{"compound": "first intermediate of Si–O bond scission in SiF3-OSi(OH)2F (SiO2 cluster model) by HF in water", "system": "3 further explicit waters, etchant at 1 mol/L, associative path; at this point: adduct", "method": "ωB97M-V/SMD//B3LYP-D4", "Si-O Wiberg bond order (bond to the leaving group)": 0.66, "intrinsic atomic orbital charge on the central Si [e]": 2.06, "intrinsic atomic orbital charge on the leaving O [e]": -1.03}
{"compound": "O2 on Ir(111) with 1.2 preadsorbed MeCp ligands per nm²", "system": "1.61 nm² cell", "method": "optB88-vdW//rev-vdW-DF2", "remark": "the same calculation in rev-vdW-DF2 missed its lab check on clean surfaces", "adsorption energy (negative if bound) [eV]": -1.76}
{"compound": "c-In2O3", "system": "H interstitial (H_i), charge +1, atom: In with 6 O at 2.08 to 2.68 Å, 3.7 Å from the defect", "method": "PBEsol ΔSCF on r²SCAN geometries", "remark": "such values missed their lab check, which had only other elements", "core-level In 3d binding-energy shift (relative to the same site in the perfect crystal) [eV]": 0.61, "core-level In 3d binding-energy shift (relative to the mean over In's sites in the perfect crystal) [eV]": 0.62}
{"compound": "P in place of one Ti atom 4.2 Å below the Si-terminated C49-TiSi2(021) surface", "system": "axes a < c < b, P relaxes off the site", "method": "BEEF-vdW on rescaled rev-vdW-DF2 geometries", "remark": "the same calculation in rev-vdW-DF2 missed its lab check on pure metals; the real surface would probably be partly covered by its own adatoms; reference state: metastable, as a structure with a displaced host atom lies over 1 eV lower", "segregation energy (from the like site 4.5 Å deep, negative if this site is favored) [eV]": -0.37}
{"compound": "two-atom system of uncharged V and Cd in free space", "system": "lowest electronic state found, relative to the separate atoms", "method": "scalar-relativistic LDA", "remark": "not checked against measurements", "interaction energy (0.6 Å apart) [eV]": 1015.5, "interaction energy (0.7 Å apart) [eV]": 570.7, "interaction energy (0.8 Å apart) [eV]": 338.5, "interaction energy (0.9 Å apart) [eV]": 210.9, "interaction energy (1 Å apart) [eV]": 135.9, "interaction energy (1.1 Å apart) [eV]": 89.28}
{"compound": "gas-phase dissociative ionization e⁻ + GaMe(CF3) → GaMe⁺ + CF3 + 2 e⁻", "method": "B2GP-PLYP-D3(BJ)//ωB97X-D3(BJ)", "remark": "not checked against measurements", "thermochemical threshold energy at 0 K [eV]": 9.17}
{"compound": "amorphous SiO2 with 4.1 OH per nm², carrying the product of O-H* + MoCp2H2 → O-MoH(C5H5)2* + H2", "system": "reaction MoH(C5H5)2* + H2 → MoH2(C5H5)* + CpH, 1.45 nm² cell", "method": "optB88-vdW//r²SCAN+rVV10", "remark": "not checked against measurements; from a constrained structure, not a true saddle; one patch of a glass that a learned potential made; the precursor's own reaction is doubtful; the slab has a lower form", "activation barrier (from the adsorbed state) [eV]": 1.94, "transition-state energy (relative to the separated reactants) [eV]": 1.78}
{"compound": "orthorhombic AsGa2Rh5", "space_group": "Pbam, no. 55", "system": "r2SCAN structure, axes c < a < b", "method": "r²SCAN + Boltzmann transport with a constant relaxation time", "remark": "this method missed its lab check on Hall coefficients for a constant mean free path", "ordinary weak-field Hall coefficient at 295 K (negative if electron-like) (field along a) [×10⁻¹⁰ m³/C]": 1.61, "ordinary weak-field Hall coefficient at 295 K (negative if electron-like) (field along b) [×10⁻¹⁰ m³/C]": 2.62, "ordinary weak-field Hall coefficient at 295 K (negative if electron-like) (field along c) [×10⁻¹⁰ m³/C]": 1.76, "ordinary weak-field Hall coefficient at 295 K (negative if electron-like) (averaged over directions) [×10⁻¹⁰ m³/C]": 2.00}
{"compound": "amorphous In-Ga-O with In:Ga = 3:1", "system": "In atom (neighbours O at 2.08, 2.11, 2.19, 2.23, 2.46 and 2.48 Å; nearest metal Ga at 3.17 Å; 2.74 Å from the defect) at interstitial H (charge +1; as a hydroxyl; nearest metals In at 2.7 Å, In at 2.8 Å, In at 2.8 Å, In at 3.0 Å and In at 3.0 Å)", "method": "LAK on r²SCAN geometries", "remark": "such values missed their lab check, which had only other elements; a learned potential made the glass; includes a lasting rearrangement of the glass", "quadrupole coupling C_Q of ¹¹⁵In [MHz]": 268, "field-gradient asymmetry η": 0.68}
{"compound": "unpassivated TiN(100) surface", "system": "reaction BH3 → BH2* + H* (dissociative adsorption), 1.16 nm² cell", "method": "transition-state theory on rev-vdW-DF2//r²SCAN+rVV10", "remark": "r2SCAN+rVV10 missed its lab check on barriers", "log10 of the rate constant of crossing the barrier in s⁻¹ (from the adsorbed state, 100 °C)": -5.0, "log10 of the rate constant of crossing the barrier in s⁻¹ (from the adsorbed state, 200 °C)": -1.0, "log10 of the rate constant of crossing the barrier in s⁻¹ (from the adsorbed state, 300 °C)": 1.7, "log10 of the rate constant of crossing the barrier in s⁻¹ (from the adsorbed state, 400 °C)": 3.5}
{"compound": "3-atom Rh cluster on θ-TaN(0001) with a full layer of NH in the sites of the next N", "system": "lowest form found, unreacted with the surface", "method": "RPBE", "remark": "the same calculation in r2SCAN+rVV10 missed its lab check; rests on an intact structure that is metastable against reacting with the surface; an idealized termination", "binding energy per atom against isolated adatoms (positive if bound) [eV]": 1.20, "energy to detach one atom as an isolated adatom [eV]": 2.13, "energy per atom relative to the bulk metal [eV]": 2.86, "binding energy per atom against free atoms (positive if bound) [eV]": 2.12}
{"compound": "sapphire (Al2O3)", "system": "averaged over directions", "method": "HSE06 (partly with r²SCAN force constants) + Boltzmann transport (3- and 4-phonon and isotope scattering)", "remark": "not checked against measurements", "lattice thermal conductivity at 200 K [W/(m K)]": 72.5, "lattice thermal conductivity at 300 K [W/(m K)]": 37.3, "lattice thermal conductivity at 400 K [W/(m K)]": 25.6, "lattice thermal conductivity at 600 K [W/(m K)]": 16.2, "measured": "thermal conductivity 35 W/(m K) (trigonal)"}
{"compound": "gas-phase EI fragmentation pathway WH2Cl2 + e⁻ → WH2Cl + Cl⁺ + 2e⁻", "method": "CCSD(T)//ωB97X-D3(BJ)", "remark": "not checked against measurements", "thermochemical threshold energy at 0 K [eV]": 17.31}
{"compound": "tetragonal AsTa", "space_group": "I41md, no. 109", "system": "free-standing [100] nanowire (d = 0.8 nm), 10 atoms per repeat, as Ta5As5, 300 K, current along the wire", "method": "PBEsol + non-self-consistent spin-orbit coupling on rescaled r²SCAN geometries", "remark": "not checked against measurements", "ballistic conductance (Fermi level shifted by -0.2 eV) [G₀]": 2.38, "ballistic conductance (Fermi level shifted by -0.1 eV) [G₀]": 2.00, "ballistic conductance (Fermi level shifted by +0.1 eV) [G₀]": 2.55, "ballistic conductance (Fermi level shifted by +0.2 eV) [G₀]": 3.87}
{"compound": "tetragonal (P42/nmc) HfO2 with Y on 12.5% of the cation sites and compensating vacancies on 3.12% of the O sites, with the dopants filling adjacent cation planes in turn, normal to the polar phase's a axis", "system": "stress-free, Hf28Y4O62 cell", "method": "r²SCAN+rVV10", "remark": "not checked against measurements; the tetragonal cell is distorted, and is tetragonal only on average", "mean optical permittivity": 4.62}
{"compound": "N on O's site in amorphous In-Ga-Zn oxide (In:Ga:Zn = 2:1:2)", "system": "at an O site originally bonded to Ga at 1.90 Å, Zn at 2.05 Å, Zn at 2.05 Å, Zn at 2.05 Å", "method": "HSE06 (relaxed in HSE06)", "remark": "a learned potential made the glass; not checked against measurements, and a related check on crystals missed; one site in one model", "transition level below conduction band (+1/0) [eV]": -0.39, "transition level below conduction band (0/-1) [eV]": 0.63, "transition level above valence band (+1/-1) [eV]": 2.18, "transition level above valence band (+1/0) [eV]": 2.69, "transition level above valence band (0/-1) [eV]": 1.66}
{"compound": "wurtzite AlN", "space_group": "P63mc, no. 186", "system": "H-on-N substitution (H_N), in the growth that favours it most, with chemical potentials relative to the elements of -0.71 eV for H and -3.26 eV for N", "method": "r²SCAN with HSE06 band edges", "remark": "not checked against measurements", "formation energy with Fermi level at valence band top (charge +2) [eV]": -2.80, "formation energy with Fermi level at valence band top (charge +1) [eV]": 0.61, "formation energy with Fermi level at valence band top (charge 0) [eV]": 3.68, "formation energy with Fermi level at valence band top (charge -1) [eV]": 8.54, "formation energy with Fermi level at valence band top (charge -2) [eV]": 13.90, "formation energy with Fermi level in mid gap [eV]": 2.79}
{"compound": "zinc-blende GaP", "system": "C interstitial migration, path: the lowest for long-range travel, charge 0", "method": "r2SCAN meta-GGA", "remark": "not checked against measurements", "migration barrier [eV]": 0.83, "migration volume (positive if pressure raises the barrier) [Å³]": -0.5, "slope of the migration barrier with tensile biaxial strain in the (001) plane (minimum over orientations) [meV/%]": -117, "slope of the migration barrier with tensile biaxial strain in the (001) plane (maximum over orientations) [meV/%]": 99, "slope of the migration barrier with tensile strain under uniaxial stress along [110] (minimum over orientations) [meV/%]": -82, "slope of the migration barrier with tensile strain under uniaxial stress along [110] (maximum over orientations) [meV/%]": 77}
{"compound": "Si-H bond cleavage in Si(GeH3)(OH)2-H (SiGe cluster model) by aqueous OH⁻", "system": "3 further explicit waters, etchant at 1 mol/L, an alternative to the lowest path found, associative path", "method": "ωB97M-V/C-PCM//B3LYP-D4", "remark": "this method missed its lab check", "Gibbs energy barrier at 25 °C (largest rise from the reactants or any minimum reached first) [kJ/mol]": 45.2}
{"compound": "ε-AuSn2", "system": "r2SCAN structure, axes a < b < c", "method": "PBEsol + Boltzmann transport with a constant mean free path", "remark": "the same calculation in r2SCAN missed its lab check; the mean Hall coefficient's sign depends on the scattering that is assumed", "ordinary weak-field Hall coefficient at 295 K (negative if electron-like) (field along a) [×10⁻¹⁰ m³/C]": 9.04, "ordinary weak-field Hall coefficient at 295 K (negative if electron-like) (field along b) [×10⁻¹⁰ m³/C]": 1.37, "ordinary weak-field Hall coefficient at 295 K (negative if electron-like) (field along c) [×10⁻¹⁰ m³/C]": -3.68, "ordinary weak-field Hall coefficient at 295 K (negative if electron-like) (averaged over directions) [×10⁻¹⁰ m³/C]": 2.24}
{"compound": "Sb on S's site in free-standing monolayer 2H-WS2", "method": "rev-vdW-DF2", "remark": "not checked against measurements", "formation energy when neutral (from solid Sb and α-S) [eV]": 2.75}
{"compound": "stepped 4H-SiC(0001) surface with bilayer steps, H-terminated except at the reaction site", "system": "reaction N2(g) → N2* (addition to dangling bonds; one N atom bonds to each site) at two neighbouring atoms of a step's edge (bare C and bare C), 2.62 nm² cell", "method": "r²SCAN+rVV10", "length of the new N-C bond in the product (shorter of two) [Å]": 1.54, "length of the new N-C bond in the product (longer of two) [Å]": 1.54}
{"compound": "an interstitial O2 molecule in amorphous InGaZnO4 (cooled at 270 K/ps)", "system": "at a site beside a void where it rests at charge 0 as a triplet O2 molecule, with O bonded to no metal, and O bonded to no metal", "method": "HSE06 hybrid DFT", "remark": "a learned potential made the glass; not checked against measurements, and a related check on crystals missed; one site in one model", "transition level below conduction band (0/-2) [eV]": 0.24, "transition level below conduction band (0/-1) [eV]": 0.24, "transition level below conduction band (-1/-2) [eV]": 0.23}
{"compound": "AlN (wurtzite), B content 4.17% and Gd content 4.17% of cation sites", "system": "stress-free, one quasi-random Al44B2Gd2N48 cell", "method": "r²SCAN+rVV10", "mean Bader charge of Al [e]": 2.50, "mean Bader charge of B [e]": 2.18, "mean Bader charge of Gd [e]": 1.86, "mean Bader charge of N [e]": -2.46}
{"compound": "gaseous Sn(SiH3)3", "system": "name: tris(silyl)tin", "method": "ωB97X-D3(BJ)", "Sn-Si distance (center to ligand) [Å]": 2.528, "Si-Sn-Si angle [degrees]": 113}
{"compound": "hydroxylated monoclinic HfO2 (-111) facet with 2.3 terminal OH and 2.3 μ-OH groups per nm²", "system": "C atom (in C7H9Ru; bonded to 2 H and 2 C) of the adsorbed product of the step O-H* + Ru(EtCp)2 → O-Ru(EtCp)* + EtCpH, coverage 0.76 per nm²", "method": "r²SCAN on r²SCAN+rVV10 geometries", "remark": "the product may have lower forms", "Bader charge of C (ground state) [e]": 0.05, "Bader charge of C (with the core hole, counting its charge) [e]": -1.07, "adsorbate's gain of Bader electrons with the core hole (which overstates the charge transfer)": 0.17}
{"compound": "single In adatom on free-standing monolayer h-BN with a six-atom ring vacancy", "method": "r²SCAN+rVV10", "remark": "not checked against measurements; the atom falls into the opening, which then holds it; leaving the opening costs more", "barrier to pass through the sheet from where it lands [eV]": 0.00}
{"compound": "β-N4Si3", "system": "Pt interstitial (Pt_i), charge -1, spin 1/2, about C3h symmetry, nucleus: N with 3 Si at 1.72 to 1.76 Å, 2.93 Å from the atom with the most spin, mean of 6 alike", "method": "r²SCAN on HSE06 geometries", "remark": "this charge is never the stable one", "quadrupole coupling eQVzz/h of ¹⁴N [MHz]": -2.26, "net spin on the atom (in its Voronoi cell) [electrons]": 0.035}
{"compound": "O vacancy occupied by a single H atom in amorphous In-Ga-Zn-O (In:Ga:Zn = 1:2:1)", "system": "charge +1, with H bonded to Ga at 1.64 Å, In at 2.35 Å, and 2.76 Å from the nearest O", "method": "r2SCAN meta-GGA", "remark": "a learned potential made the glass; this method's wavenumbers just missed their lab check", "highest harmonic wavenumber of H [cm-1]": 1527, "Bader charge of H [e]": -0.47}
{"compound": "the reaction SiHOC(CH3)(CHC(CH3)(O))* → acac* + SiH* on Ru(10-15)", "system": "acac: acetylacetonate", "method": "RPBE//rev-vdW-DF2", "remark": "a bond is so stretched that an adsorbate may be little more than its pieces; the saddle has no imaginary mode on a rigid slab; a lower path, on which other bonds change too, may exist; the barrier may be far too high, as the path may not begin at the reactant's lowest pose; the saddle is mainly another motion than the bond's breaking", "activation barrier from the adsorbed reactant [eV]": 1.05}
{"compound": "TaSi2", "space_group": "P6222", "system": "Si vacancy", "method": "r2SCAN meta-GGA", "relaxation volume (243-site supercell) [Å³]": -1.2, "distance from the vacant site to the nearest Si atom [Å]": 2.45}
{"compound": "exchange reaction Rh(CH2CHCH2)(CO)2(g) + SiH2Cl2(g) → RhCl(CO)2(g) + SiH2ClCH2CHCH2(g)", "method": "transition-state theory with Eckart tunneling on ωB97M-V//ωB97X-D3(BJ)", "remark": "not checked against measurements", "log10 of the rate constant in cm³ molecule⁻¹ s⁻¹ (100 °C, high-pressure limit)": -29.1, "log10 of the rate constant in cm³ molecule⁻¹ s⁻¹ (200 °C, high-pressure limit)": -26.2, "log10 of the rate constant in cm³ molecule⁻¹ s⁻¹ (300 °C, high-pressure limit)": -24.4, "log10 of the rate constant in cm³ molecule⁻¹ s⁻¹ (400 °C, high-pressure limit)": -23.0}